DFT results

r2SCAN gives Sc5Se4 (I4/m) a Sc 3d contribution to N(EF) in states per eV per Sc atom of 1.08 and a Se 4p contribution to N(EF) in states per eV per Se atom of 0.061.